Formula, Symmetry, Method, Remark, Result
Y2ZnS4, No. 62, r2SCAN, -, elastic constant C44 30.8 GPa; elastic constant C55 30.4 GPa; elastic constant C66 28.2 GPa
Sc4AlC2S, No. 187, r2SCAN, -, ΔE_f -1.0 eV/atom
Hf2Ag3In2, No. 12, r2SCAN, -, Hf 5d partial density of states at the Fermi level per eV per Hf atom 1.12; Ag 4d partial density of states at the Fermi level per eV per Ag atom 0.062; In 5s partial density of states at the Fermi level per eV per In atom 0.056; In 5p partial density of states at the Fermi level per eV per In atom 0.37
MgFeAs2O7, No. 14, HSE06, -, calculated E_gap 2.6 eV
CuCoV4O12, No. 1, r2SCAN+U, -, maximum spin moment within an atomic sphere 2.56 μ_B
Ba4As2IBr, No. 10, r2SCAN+rVV10, -, energy offset between the first and second valence bands 0.01 eV
Re2Al, I4/mmm, r2SCAN, "metallic, and in good metals electrons carry most of the heat", electronic thermal conductivity κ_e at 300 K estimated using the Wiedemann-Franz law 49 W/mK; Pugh's ductility index (B/G) 1.79; compressional wave velocity 5.56 km/s; speed of sound (transverse waves) 3.15 km/s; v_m 3.50 km/s; T_Debye 430 K; κ_min 1.1 W/mK
Y2Ga7, No. 164, r2SCAN, -, average net Bader charge per Y atom 1.57 e; average net Bader charge per Ga atom -0.45 e
Hf3Pd2Cu, No. 123, r2SCAN, -, 450 nm reflectance 37 %; 550 nm reflectance 58 %; 633 nm reflectance 67 %; 650 nm reflectance 68 %
Cu4InGe, No. 216, r2SCAN, -, shear modulus 39.2 GPa; elastic modulus 106 GPa; transverse contraction ratio 0.35; density ρ 8.61 g/cm3; bulk modulus (K) 118 GPa; universal elastic anisotropy (A_U) 0.64
Ti6NbIr5, No. 71, r2SCAN, -, "electron occupation of the 3d subshell per titanium atom 2.8; titanium 3d band centre (filled states only, Fermi level at zero) -2.86 eV; electron occupation of the 4d subshell per niobium atom 4.7; niobium 4d band centre (filled states only, Fermi level at zero) -1.98 eV; electron occupation of the 5d subshell per iridium atom 8.0; iridium 5d band centre (filled states only, Fermi level at zero) -3.88 eV"
Mg2Pd3Sb2, No. 160, r2SCAN, -, position of the reflectivity dip 630 nm; dip reflectivity R_dip 25 %
Li2PaPuCl8, P-1, r2SCAN+U, -, Pa 6d partial density of states at the Fermi level per eV per Pa atom 0.096; Pa 5f partial density of states at the Fermi level per eV per Pa atom 1.26; Pu 6d partial density of states at the Fermi level per eV per Pu atom 0.10; Pu 5f partial density of states at the Fermi level per eV per Pu atom 1.55; Cl 3p partial density of states at the Fermi level per eV per Cl atom 0.009
YTa2N4, Cmcm, r2SCAN, -, elastic constant C44 168 GPa; elastic constant C55 146 GPa; elastic constant C66 202 GPa
Cu2InAlS4, No. 82, r2SCAN, -, elastic constant C16 -0.7 GPa
Pt12AgGa3, No. 123, r2SCAN, -, imaginary part of the interband dielectric function at 3 eV 15; imaginary part of the interband dielectric function at 5 eV 5.9